Simulation summary

## monoclinic Ti$_3$Pt$_4$Si$_4$ (titanium platinum silicide) (No. 12), Ga incorporated on the Si sublattice (GaSi) (next to 6 Pt and 3 Ti), 1 in 12
GGA-PBEsol results
substitution energy E$_{sub}$: 0.58 eV

## tetragonal La$_2$Rh$_2$Au intermetallic (No. 127), neutral Au vacancy defect (VAu), 30-atom cell, from the pure elements
r²SCAN results
ΔE$_f$: 1.91 eV

## Cr4Al13Si4 (I-4m2), Sn substituting for Si, 1 in 8
GGA-PBEsol results
density of electronic states g(E) within roughly 0.4 eV on either side of the Fermi level: 0.394 states/eV per atom
near-E$_F$ spin polarization: 2.84 %
net spin magnetisation per cell: 2.346 Bohr magnetons
largest local magnetic moment (spin contribution): 0.275 Bohr magnetons

## tetragonal La$_2$YRh$_4$Sb$_3$ (lanthanum yttrium rhodium antimonide) (No. 115)
r²SCAN results
density of electronic states g(E) within roughly 0.4 eV on either side of the Fermi level: 0.690 states/eV per atom